First-principles data

Pd6Sb2P in P31m, neutral Sb-on-Pd antisite (12-fold site), 27-atom cell, from the pure elements | PBEsol | E_form 1.29 eV
Pb2STe in R-3m, neutral antisite lead on the tellurium sublattice, 32-atom cell, from the pure elements | PBEsol | E_form 2.32 eV
GeTiTe3, neutral antisite tellurium on the titanium sublattice in a sheet, 30-atom cell, from the pure elements | PBEsol | E_form 2.38 eV
RaWF6 in R-3m, neutral interstitial lithium, 24-atom cell, from the pure elements | PET-MAD-S 1.6 (machine-learned potential) | E_form -0.75 eV
Ge7C in Imm2, neutral Ge vacancy (site 5 of 7), 32-atom cell, C-rich | PBEsol+D3 (remark: doubtful: it includes the strain energy of another functional's geometry) | E_form 2.45 eV
MgCdZn6O8 in P3m1, neutral Cd-on-Zn antisite (site 2 of 2), 32-atom cell, from the pure elements | MACE-MPA-0 (machine-learned potential) | E_form 1.14 eV
Mg3HfCo8 in P3m1, neutral antisite hafnium on the cobalt sublattice (site 4 of 4), 36-atom cell, from the pure elements | r2SCAN+rVV10 (remark: doubtful: it includes the strain energy of another functional's geometry) | E_form 1.16 eV
HfNb2WN4 in P-6m2, neutral tungsten vacancy defect, 32-atom cell, from the pure elements | AM05 (remark: doubtful: it includes the strain energy of another functional's geometry) | E_form -0.53 eV
Sc5Fe2Cu in Fmmm, neutral Sc-on-Cu antisite, 32-atom cell, from the pure elements | PET-OMat-S (machine-learned potential) | E_form 1.57 eV
Y2In3Al3N8 in P-4, neutral antisite indium on the aluminum sublattice (site 1 of 2), 32-atom cell, from the pure elements | r²SCAN | E_form 3.10 eV
Cu3ZnTe4 in P-43m, neutral antisite copper on the tellurium sublattice, 32-atom cell, from the pure elements | HSE06 (remark: doubtful: it includes the strain energy of another functional's geometry) | E_form 2.02 eV
Mg3RuZn8 in P3m1, neutral magnesium vacancy defect (next to 4 Mg and 12 Zn), 36-atom cell, from the pure elements | PBEsol | E_form 1.42 eV
Ti3MnFe2 in P4/mmm, neutral antisite manganese on the iron sublattice, 24-atom cell, from the pure elements | r²SCAN (remark: doubtful) | E_form 0.18 eV
MgLa2Au3Ga4 in P-4m2, neutral interstitial carbon, 30-atom cell, from the pure elements | HSE06 (remark: doubtful: it includes the strain energy of another functional's geometry) | E_form 2.05 eV
HfAsO4F in C2/m, neutral F vacancy, 28-atom cell, from the pure elements | WC (remark: doubtful: it includes the strain energy of another functional's geometry) | E_form 4.40 eV
Rb2Ti6O13 in C2/m, neutral Ti vacancy (site 2 of 3), 42-atom cell, from the pure elements | LDA (remark: doubtful: it includes the strain energy of another functional's geometry) | E_form 15.62 eV